At the PBE level, VCoSi in F-43m shows a hole mass (harmonic mean over directions) of 0.699 m_e, a shear modulus (Hill average) of 105.6 GPa, a Young's modulus (Hill average) of 267.9 GPa, an elastic constant C11 of 320.9 GPa and an elastic constant C12 of 128.5 GPa. At the r2SCAN level, the (11-20) facet of Ga5N2P2As in R3m (3.6 Å thick film) (remark: doubtful: it includes the strain energy of another functional's geometry) shows a surface energy of 0.35 J/m2. According to PBEsol, CsK3SeS5 in Cm has a formation energy of -0.84 eV/atom. According to PET-MAD-S 1.6 (machine-learned potential), Mg2SnSiN4 in Pc has a shear modulus (Hill average) of 83.84 GPa, a Young's modulus (Hill average) of 211.6 GPa and a highest zone-centre vibration of the computed cell of 841.8 cm⁻¹. At the LDA level, the (001) surface of HfZr2N3 in I4/mmm (13.7 Å film) shows a work function of 2.53 eV. According to LDA, Ti_Sb (site 1 of 2) in GeSb2S4 in R3m (on 1 of 8 sublattice sites) has a computed widest gap near the Fermi level of 0.223 eV and a computed gap between filled and empty levels of 0.000 eV. According to LDA, Hg_In in Sc2InN3 in P-3m1 (+3% biaxial strain in the (0001) plane (cubic {111}), 1 in 4 substituted) has a substitution energy of 3.00 eV. At the r2SCAN level, Y2CaSe4 in I41/amd shows a computed widest gap near the Fermi level of 2.589 eV and a computed gap between filled and empty levels of 2.589 eV. At the PBE level, the (10-10) facet of WAl5 in P6322 (8.4 Å thick film) shows a density of states within about 0.2 eV of the Fermi level of 0.487 states/eV per atom. At the PBE level, neutral v_Hf (6-fold site) in HfGe2N4 in R3m (relative to the pure elements, supercell of 28 atoms) (remark: doubtful: it includes the strain energy of another functional's geometry) shows a formation energy of 10.92 eV. According to r2SCAN, SnPbPBr in P2/m has a volume of 28.5 Å³/atom. According to LDA, rock salt CaTe has a shear modulus (Hill average) of 29.22 GPa, a Young's modulus (Hill average) of 71.98 GPa, an elastic constant C11 of 104.4 GPa, an elastic constant C12 of 14.86 GPa, an elastic constant C44 of 21.81 GPa and a Poisson's ratio (Hill average) of 0.232.